Simulation summary

* α-cristobalite SiO2(101) with 4.9 single silanols per nm², band of the umbrella of CH3 bonded to Si (2 modes per cell) at the reacting site after the step O-H* + SiMe3(NEt2) → O-SiMe2(NEt2)* + CH4, 1.6 nm² cell: r2SCAN+rVV10 (remark: such values missed their lab check in r2SCAN+rVV10; the product may have lower forms) ω_harm (lowest mode of the band) 1272 cm-1, ν̃_harm of the band's highest-wavenumber component 1280 cm-1